Simulation summary

According to HSE06, Pb on Al's site in CuAu-ordered GaAlAs2 (P-4m2) (an ordered alloy) (remark: this method missed its lab check) has a maximum stable charge state, q_max of 1 e.
According to r2SCAN+rVV10 with HSE06 band edges, a Si(As) center in α-arsenic triselenide (on the 4e site with 3 Se neighbours at a mean 2.42 Å) (remark: this method missed its lab check) has a maximum stable charge state, q_max of 1 e and a lowest stable charge state q of -1 e.
According to r2SCAN with HSE06 band edges, a Cr(C) center in 4H-silicon carbide (on the 2a site with 4 Si neighbours at a mean 1.89 Å) (remark: a charge may not be stable; this method missed its lab check) has a maximum stable charge state, q_max of 3 e.
At the r2SCAN with HSE06 band edges level, a Cd(In) center in monoclinic ordered In0.125Al0.875N (Cm) (an ordered alloy) (remark: a further charge may be stable; this method missed its lab check) shows a maximum stable charge state, q_max of 0.00 e and a lowest stable charge state q of -1 e.
According to DD-RSH-CAM, interstitial N in zinc-blende BP (F-43m) (remark: a lower state may be missing; this method missed its lab check) has a maximum stable charge state, q_max of 1 e and a lowest stable charge state q of -1 e.
According to HSE06, a B(S) center in 3R-molybdenum disulfide (on the 3a site with 3 Mo neighbours at a mean 2.40 Å) has a maximum stable charge state, q_max of 0.00 e and a lowest stable charge state q of -1 e.
According to DD-RSH-CAM, a Hf(B) center in hexagonal boron nitride (remark: this method missed its lab check) has a maximum stable charge state, q_max of 1 e and a lowest stable charge state q of -2 e.
At the HSE06 level, a P(O) center in orthorhombic disilicon dinitride oxide (Si2ON2) (Cmc21) (remark: the carriers may be the host's own; a charge may not be stable; not checked against measurements) shows a maximum stable charge state, q_max of 3 e.
At the DD-RSH-CAM level, a Sc(Zr) center in tetragonal zirconia (ZrO2) (P42/nmc) (remark: this method missed its lab check) shows a maximum stable charge state, q_max of 1 e and a lowest stable charge state q of -1 e.
According to HSE06, a Sc(Hf) center in tetragonal hafnium oxide (remark: not checked against measurements) has a maximum stable charge state, q_max of 1 e and a lowest stable charge state q of -1 e.
According to HSE06, a H(i) center in monoclinic YAl3N4 (Cm) (an ordered alloy) (remark: a lower state may be missing) has a maximum stable charge state, q_max of 1 e and a lowest stable charge state q of -1 e.
According to DD-RSH-CAM, a Rh(W) center in 2H-tungsten diselenide has a maximum stable charge state, q_max of 1 e.
According to DD-RSH-CAM, Ga on Ba's site in tetragonal BaTiO3 (P4mm) (remark: the perfect host is probably unstable at 0 K; this method missed its lab check) has a maximum stable charge state, q_max of 1 e and a lowest stable charge state q of -1 e.
At the DD-RSH-CAM level, a Ge(In) center in cubic indium arsenide (F-43m) (remark: this method missed its lab check) shows a maximum stable charge state, q_max of 1 e and a lowest stable charge state q of 0.00 e.
According to DD-RSH-CAM, a F(O) center in triclinic ordered Hf0.5Zr0.5O2 (P-1) (an ordered alloy, on the 2i site with 1 Hf + 2 Zr + 1 O neighbours at a mean 2.20 Å) (remark: a further charge may be stable; this method missed its lab check) has a maximum stable charge state, q_max of 1 e and a lowest stable charge state q of 0.00 e.
At the DD-RSH-CAM level, Zn on In's site in zinc-blende InSb (F-43m) (remark: this method missed its lab check) shows a maximum stable charge state, q_max of 0.00 e and a lowest stable charge state q of -1 e.